Calculated properties

| Formula | Space group | measured | Theory | Refractive index for 589 nm light polarised normal to the c axis | RI at 589 nm (along c) |
|---|---|---|---|---|---|
| KBe$_2$(BO$_3$)F$_2$ | R$\bar{3}$c | KBe2(BO3)F2 (R32): refractive index = 1.477 (single crystal, at 656.3 nm, in the basal plane), refractive index = 1.41 (at 400 nm, along c) | r2SCAN shifted to the HSE06 gap | 1.48 | 1.44 |